DFT results

r2SCAN+rVV10 shifted to the HSE06 gap gives LiCaBrCl2 in P21/m a long-wavelength refractive index of 1.69, a high-frequency dielectric constant of 2.85, a refractive index at 589 nm of 1.71, a long-wavelength birefringence of 0.006, an optical anisotropy Δn (589 nm) of 0.006 and a reciprocal dispersive power of 42.
r2SCAN+rVV10 shifted to the HSE06 gap predicts that BaHgGa2Cl8 in #148 has a long-wavelength refractive index of 1.78, a high-frequency dielectric constant of 3.17, a refractive index at 589 nm of 1.82, a long-wavelength birefringence of 0.024, an optical anisotropy Δn (589 nm) of 0.027 and a reciprocal dispersive power of 30.